Simulation summary

When H<sub>2</sub>* → 2 H* on the (110) facet of Al<sub>3</sub>Ta, Al-terminated and precovered with 8.6 Cl per nm² (in-plane cell area 1.4 nm²) is calculated with r²SCAN+rVV10//rev-vdW-DF2 (remark: the same calculation in rev-vdW-DF2 missed its lab check on clean surfaces' barriers; the layer has a lower arrangement that the search missed; the surface itself rearranges; may include a further rebuilding of the surface; the saddle is mainly another motion than the bond's breaking), the energy of the transition state relative to the gas-phase reactant is 0.70 eV. We ran r²SCAN+rVV10//rev-vdW-DF2 on CH<sub>3</sub>CH<sub>2</sub>OH(ad) → CH<sub>3</sub>CH<sub>2</sub>O(ad) + H(ad) on EtCp/Ir(111) (EtCp precoverage 1.9 × 10¹⁴ cm⁻²) (in-plane cell area 1.61 nm²) (remark: the same calculation in rev-vdW-DF2 missed its lab check on clean surfaces' barriers; any barrier to entering the layer is left out) and found that its energy of the transition state relative to the gas-phase reactant is -0.08 eV. We ran RPBE//rev-vdW-DF2 on the reaction Ru(cymene)(chd)* → Ru(cymene)* + chd* on Ru(10-15) precovered with 5.9 O per nm² (1.69 nm² cell, chd: 1,3-cyclohexadiene, cymene: p-cymene) (remark: the barrier may be far too high, as the path may not begin at the reactant's lowest pose; the layer rearranges into a higher form than its reference, and a lower one may exist; the search may have missed a lower arrangement of the layer) and found that its energy of the transition state relative to the gas-phase reactant is 0.94 eV and its energy of the transition state less that on the clean surface, both relative to the gas is 2.76 eV. We ran rev-vdW-DF2 on the dissociation step *Mo(PF<sub>3</sub>)<sub>6</sub> → *Mo(PF<sub>3</sub>)<sub>5</sub> + *PF<sub>3</sub> on H/Mo(110) with 4.6 H atoms per nm² already on the surface (in-plane cell area 1.75 nm²) (remark: this method missed its lab check on clean surfaces' barriers; any barrier to entering the layer is left out; only an estimate, as no saddle converged) and found that its energy of the transition state relative to the gas-phase reactant is -0.41 eV. When bond scission in SiH<sub>3</sub>CH<sub>3</sub>* to give CH<sub>3</sub>* and SiH<sub>3</sub>* on Si-terminated TaSi<sub>2</sub>(10-12) with a pre-existing I adlayer of 6.5 atoms per nm² (in-plane cell area 1.53 nm²) is calculated with r²SCAN+rVV10//rev-vdW-DF2 (remark: the same calculation in rev-vdW-DF2 missed its lab check on clean surfaces' barriers; the barrier may be far too high, as the path may not begin at the reactant's lowest pose; the surface itself rearranges; the search may have missed a lower arrangement of the layer; only an estimate, as no saddle converged), the energy of the transition state relative to the gas-phase reactant is 1.60 eV. When the step in which adsorbed Cu(dmap)2 gives adsorbed Cu(CH<sub>3</sub>N(CH<sub>3</sub>)CH<sub>2</sub>CH(CH<sub>2</sub>)O)(dmap) and adsorbed H on Al-terminated θ-CuAl<sub>2</sub>(001) precovered by 2.7 C<sub>2</sub>H<sub>5</sub> per square nanometre (1.83 nm² cell, dmap: 1-dimethylamino-2-propoxide) is calculated with RPBE//rev-vdW-DF2 (remark: the surface itself rearranges), the energy of the transition state relative to the gas-phase reactant is 0.02 eV and the energy of the transition state less that on the clean surface, both relative to the gas is 0.88 eV. We ran rev-vdW-DF2 on the reaction chd* → cyclo[CH2CHCHCHCHCH]* + H* on Rh(111) precovered with 11.9 H per nm² (1.01 nm² cell, chd: 1,3-cyclohexadiene) (remark: this method missed its lab check on clean surfaces' barriers; any barrier to entering the layer is left out) and found that its energy of the transition state relative to the gas-phase reactant is -1.44 eV. When the dissociation of Si<sub>2</sub>H<sub>6</sub>* into SiH<sub>3</sub>SiH<sub>2</sub>* and H* on the Si-terminated C54 TiSi<sub>2</sub>(111) surface precovered with 5.9 I atoms/nm² (in-plane cell area 1.36 nm²) is calculated with optB88-vdW//rev-vdW-DF2 (remark: the same calculation in rev-vdW-DF2 missed its lab check on clean surfaces' barriers; the layer has a lower arrangement that the search missed; the surface itself rearranges; the layer rearranges into a higher form than its reference, and a lower one may exist; any barrier to entering the layer is left out), the energy of the transition state relative to the gas-phase reactant is 0.25 eV. When the reaction Co(iPr-amd)2* → Co(CH3CH(CH3)NC(CH3)NC(CH3)CH3)(iPr-amd)* + H* on Co/Si-terminated CoSi(100) precovered with 2.6 CH3 per nm² (1.56 nm² cell, iPr-amd: N,N'-diisopropylacetamidinate) is calculated with r²SCAN+rVV10//rev-vdW-DF2 (remark: the same calculation in rev-vdW-DF2 missed its lab check on clean surfaces' barriers; the barrier may be far too high, as the path may not begin at the reactant's lowest pose; the energy of spin polarization is rev-vdW-DF2's; the slab's lower magnetic state isn't used; may be bound too weakly, as this method favours another spin), the energy of the transition state relative to the gas-phase reactant is -1.59 eV. We ran RPBE//rev-vdW-DF2 on the reaction Zr(N(CH3)2)3(Cp)* → Zr(cyclo[CCHCHCHCH])(N(CH3)2)3* + H* on Si-terminated ZrSi2(021) (axes c < a < b) and found that its energy of the transition state relative to the gas-phase reactant is 1.54 eV. When the reaction MoH2Cp2* → MoHCp2* + H* on Si-terminated tetragonal MoSi2(112) precovered with 4.8 CH3 per nm² (1.65 nm² cell) is calculated with RPBE//rev-vdW-DF2 (remark: the surface itself rearranges; the layer rearranges into a higher form than its reference, and a lower one may exist), the energy of the transition state relative to the gas-phase reactant is 2.89 eV. We ran RPBE//rev-vdW-DF2 on the reaction ScCp3* → Sc(cyclo[CCHCHCHCH])Cp2* + H* on Al/Sc-terminated Al3Sc(111) precovered with 15.3 Al per nm² (in-plane cell area 2.03 nm²) (remark: the barrier may be too high, as the path starts above the reactants' lowest state; the surface itself rearranges; a lower path, on which other bonds change too, may exist; the barrier may be too low, as DFT didn't follow the whole path) and found that its energy of the transition state relative to the gas-phase reactant is 1.35 eV and its energy of the transition state less that on the clean surface, both relative to the gas is 0.41 eV. When the reaction SiH2Cl2* → SiHCl2* + H* on Si-terminated CoSi2(111) precovered with 2.7 Me-amd per nm² (1.49 nm² cell, Me-amd: N,N'-dimethylacetamidinate) is calculated with rev-vdW-DF2 (remark: this method missed its lab check on clean surfaces' barriers; the layer has a lower arrangement that the search missed; any barrier to entering the layer is left out), the energy of the transition state relative to the gas-phase reactant is -0.62 eV. We ran RPBE//rev-vdW-DF2 on the reaction Ti(N(CH3)2)2Cl2* → Ti(N(CH3)2)2Cl* + Cl* on Al-terminated Al3Ti(110) precovered with 2.9 CH3CH(CH2)CH3 per nm² (in-plane cell area 1.4 nm²) (remark: the barrier may be too high, as the path starts above the reactants' lowest state; the layer rearranges into a higher form than its reference, and a lower one may exist; the search may have missed a lower arrangement of the layer) and found that its energy of the transition state relative to the gas-phase reactant is 2.72 eV and its energy of the transition state less that on the clean surface, both relative to the gas is 2.49 eV. We ran r²SCAN+rVV10//rev-vdW-DF2 on the MoBr<sub>3</sub>–Br bond-breaking step MoBr<sub>4</sub>* → MoBr<sub>3</sub>* + Br* on Si-terminated Mo<sub>3</sub>Si(110) with 3.7 N(CH<sub>3</sub>)<sub>2</sub> nm⁻² preadsorbed (in-plane cell area 1.35 nm²) (remark: the same calculation in rev-vdW-DF2 missed its lab check on clean surfaces' barriers; the layer rearranges into a higher form than its reference, and a lower one may exist; the search may have missed a lower arrangement of the layer; any barrier to entering the layer is left out) and found that its energy of the transition state relative to the gas-phase reactant is -2.01 eV. We ran RPBE//rev-vdW-DF2 on the reaction Ru(dmbd)(CO)3* → Ru(CH3C(CH2)C(CH2)CH2)(CO)3* + H* on Al-terminated RuAl(100) precovered with 4.3 C2H5 per nm² (1.61 nm² cell, dmbd: 2,3-dimethylbutadiene) and found that its energy of the transition state relative to the gas-phase reactant is 4.18 eV. When the reaction Ni(EtCp)2* → Ni(EtCp)* + (EtCp)* on Ni/Si-terminated NiSi(111) precovered with 1.3 (EtCp) per nm² (in-plane cell area 1.54 nm²) is calculated with r²SCAN+rVV10//rev-vdW-DF2 (remark: the same calculation in rev-vdW-DF2 missed its lab check on clean surfaces' barriers; any barrier to entering the layer is left out; DFT didn't follow the whole path), the energy of the transition state relative to the gas-phase reactant is -0.75 eV. When *CH<sub>3</sub>CH(CH<sub>3</sub>)OH → *CH<sub>3</sub>CH(CH<sub>2</sub>)OH + *H over Pt(111) is calculated with RPBE//rev-vdW-DF2, the energy of the transition state relative to the gas-phase reactant is 1.19 eV. When the reaction Al(C2H5)3* → Al(C2H5)2* + C2H5* on Al-terminated γ-TiAl(110) precovered with 2.9 CH3CH(CH3)O per nm² (in-plane cell area 1.37 nm²) is calculated with optB88-vdW//rev-vdW-DF2 (remark: the same calculation in rev-vdW-DF2 missed its lab check on clean surfaces' barriers; the saddle has no imaginary mode on a rigid slab; any barrier to entering the layer is left out), the energy of the transition state relative to the gas-phase reactant is -1.06 eV. When the reaction Al(CH3)2(Cp)* → Al(CH3)2* + (Cp)* on Al-terminated Ni2Al3(10-11) is calculated with RPBE//rev-vdW-DF2 (remark: the top lies below the separated reactants or products), the energy of the transition state relative to the gas-phase reactant is -0.49 eV.